Computed values

| Formula | Symmetry | Functional | Result |
|---|---|---|---|
| Ru5RhPt2 | P3m1 | PET-OMAD-S (machine-learned potential) | Hill shear modulus 123.8 GPa; Young's modulus E in the Hill approximation 327.1 GPa; C11 526.5 GPa; C12 193.5 GPa; C13 194.7 GPa; C33 512.0 GPa |
| Pb4S3Se | Pmmn | PET-OMat-S (machine-learned potential) | Hill shear modulus 25.26 GPa; Young's modulus E in the Hill approximation 64.47 GPa; VRH Poisson's ratio 0.276; longitudinal acoustic velocity (polycrystalline average) 3.302 km s⁻¹; transverse elastic wave velocity in the polycrystal 1.836 km s⁻¹; θD^el 200.9 K |